## hexagonal BaMgAg (P-6m2)
DFT-r2SCAN results
density of states within about 0.2 eV of the Fermi energy: 0.700 states/eV per atom
Fermi-surface average of vF: 5.019 10⁵ m/s
intraband plasma frequency ωp (isotropic average): 4.171 eV
ab-plane unscreened plasma frequency: 4.560 eV
free-carrier plasma energy in the c direction: 3.257 eV
directionally averaged resistivity–mean free path product: 18.99 10⁻¹⁶ Ω m²

## hexagonal Ti4SnC2Se (P-6m2), on the lattice of Zr4SnC2Se
optB86b-vdW results
density of states within about 0.2 eV of the Fermi energy: 0.572 states/eV per atom

## hexagonal ScRh3B2 (P6/mmm), +4.5% shear strain between [0001] and [1-100]
DFT-PBEsol results
density of states within about 0.2 eV of the Fermi energy: 0.434 states/eV per atom
strain energy per atom: 9.114 meV/atom
shear stress: 5.219 GPa

## orthorhombic Sc4Sb2AsTe (Cmmm), on the lattice of Sc4Bi2AsTe
DFT-r2SCAN results
density of states within about 0.2 eV of the Fermi energy: 0.358 states/eV per atom

## cubic W6SiAs (Pm-3), on the lattice of V6SiAs
DFT-r2SCAN results
density of states within about 0.2 eV of the Fermi energy: 0.383 states/eV per atom

## orthorhombic MnNi5 (Cmmm), on the lattice of TaNi5
OFR2 results
density of states within about 0.2 eV of the Fermi energy: 0.864 states/eV per atom
spin polarization P close to the Fermi level: -52.45 %
highest spin magnetic moment among all atomic sites: 3.510 μB

## monoclinic Sr2AlIn3 (Cm)
BLYP results
density of states within about 0.2 eV of the Fermi energy: 0.341 states/eV per atom

## cubic ScZrNi2 (Fm-3m)
DFT-r2SCAN results
density of states within about 0.2 eV of the Fermi energy: 0.825 states/eV per atom
Fermi-surface average of vF: 4.161 10⁵ m/s
G_VRH: 46.01 GPa
Hill-averaged Young's modulus: 123.7 GPa
elastic modulus C11: 195.4 GPa
elastic modulus C12: 101.1 GPa